When the reaction C8H11O2Si* + H2 → C8H12O2Si + H* at a full inhibitor layer of trimethoxy(phenyl)silane (bound by SiPh(OMe)3 + H* → SiC8H11O2* + CH4O; 2.1 per nm²) on amorphous SiO2 with 4.1 OH/nm² (surface cell area 1.45 nm², p = 10 Pa) is calculated with transition-state theory on r2SCAN+rVV10 (remark: this method missed its lab check on layers' densities and losses; one patch of a glass that a learned potential made; the slab has a lower form), the log10 of the rate constant of desorption of the gaseous product in s⁻¹ (250 °C) is 12.6 and the log10 of the reaction probability per collision (250 °C) is -27.9.